- Pt2Te3Se (Pmc21): PBEsol density of states within about 0.4 eV of the Fermi level 0.389 states/eV per atom, energy of mixing from PtTe2 and PtSe2 in the Pnma structure -4.995 meV/atom
- CoPtNi2Al4 (P4mm): PBEsol density of states within about 0.4 eV of the Fermi level 0.454 states/eV per atom, spin polarisation near the Fermi level 5.49 %, largest spin moment on one atom 0.402 μB
- ordered CaAuAs0.5Sb0.5 (P3m1): HSE06 density of states within about 0.4 eV of the Fermi level 0.042 states/eV per atom
- Mo7RuN8 (P3m1), point defect F_N (site 4 of 4), 1 out of 16: r²SCAN density of states within about 0.4 eV of the Fermi level 0.385 states/eV per atom
- Ba5Sr4Ca4 (P-1), point defect Mg_Sr, 1 out of 8: HSE06 density of states within about 0.4 eV of the Fermi level 1.123 states/eV per atom
- NaCl-type yttrium monosulfide: r²SCAN density of states within about 0.4 eV of the Fermi level 0.424 states/eV per atom
- HfCo6Ga5 (Cmmm): r²SCAN density of states within about 0.4 eV of the Fermi level 0.474 states/eV per atom, spin polarisation near the Fermi level 12.56 %, largest spin moment on one atom 0.682 μB
- Y5InGa2 (Fmmm), point defect Hg_In, 1 out of 4: LDA density of states within about 0.4 eV of the Fermi level 1.082 states/eV per atom
- Sr3Cu3Zn8 (Immm): LDA density of states within about 0.4 eV of the Fermi level 0.455 states/eV per atom
- Ag7Cu (P4/mmm), neutral B interstitial, 32-atom cell: r2SCAN+SOC density of states within about 0.4 eV of the Fermi level 0.268 states/eV per atom
- PtNiGe (P4/nmm): AM05 density of states within about 0.4 eV of the Fermi level 0.232 states/eV per atom
- CrAl2 (Cmcm), point defect Vac_Al^{0} (next to 10 Al and 4 Cr), supercell of 48 atoms: PBEsol density of states within about 0.4 eV of the Fermi level 0.530 states/eV per atom, spin polarisation near the Fermi level 1.08 %, net spin moment of the cell 0.279 μB, largest spin moment on one atom 2.047 μB